{"compound": "amorphous phase of InGaZnO4 (3 K/ps quench)", "system": "O atom (bonded to 2 In, 1 Ga and 1 Zn; 3.87 Å from the defect) at an O vacancy (charge +2; the missing O was bonded to 1 In, 1 Ga and 2 Zn; nearest metals Zn at 2.2 Å, In at 2.5 Å, Ga at 2.7 Å, Zn at 3.0 Å and In at 3.5 Å)", "method": "r2SCAN", "remark": "such values missed their lab check; a learned potential made the glass; includes a lasting rearrangement of the glass", "¹⁷O quadrupolar coupling constant C_Q [MHz]": -1.73, "quadrupole asymmetry parameter η": 0.70}
{"compound": "amorphous mixed oxide of indium, gallium and zinc in the atomic proportions 2:1:2", "system": "O atom (bonded to 2 In and 2 Zn; 3.70 Å from the defect) at interstitial H (charge -1; as a hydroxyl; nearest metals Ga at 2.5 Å, Ga at 2.6 Å, Zn at 2.7 Å, Zn at 2.7 Å and Zn at 3.0 Å)", "method": "r2SCAN", "remark": "such values missed their lab check; a learned potential made the glass; it may ionize in a larger cell; metals trap two of the electrons, and in HSE06 such forms are almost never as stable as charge +1; includes a lasting rearrangement of the glass", "¹⁷O quadrupolar coupling constant C_Q [MHz]": -1.79, "quadrupole asymmetry parameter η": 0.65}